BiPtF7 in P2_1/c; r2SCAN; gap slope with pressure: 23.8 meV/GPa; theoretical gap slope with log volume: -1.08 eV; theoretical least direct gap slope with log volume: -2.56 eV; hydrostatic bulk modulus: 45.5 GPa
BiInSnO6 in P4_2nm; r2SCAN; electrons per atom (filled shells, O 2p): 5.0; band centre from the valence band top (filled shells, O 2p): -2.18 eV
Ba2CaCuMo2F14 in C2/c; r²SCAN+U; magnetisation: 0.20 T
Co2Ni5Cu in Immm; r2SCAN; nearest neighbours (Co–Ni): 2.32 Å; nearest neighbours (Cu–Cu): 2.43 Å
Sr2Mg6Au3 in P-62m; r2SCAN; energy of formation: -0.42 eV/atom
Sc4Mg3Co in P4/mmm; r²SCAN with spin–orbit coupling; orbital moments (spins along c, Co): 0.043 μB; orbital moments (spins along a, Co): 0.045 μB
Ce5ON4 in Immm; r2SCAN; electrons per atom (filled shells, N 2p): 3.9; band centre from the Fermi level (filled shells, N 2p): -2.95 eV
Na2Y2HfS6 in C2/m; r²SCAN with spin–orbit coupling; valence split off energy: 0.13 eV; valence spin splitting: 0.00 meV; valence spin splitting coefficient α: 0.00 eV Å; conduction spin splitting: 0.00 meV; conduction spin splitting coefficient α: 0.00 eV Å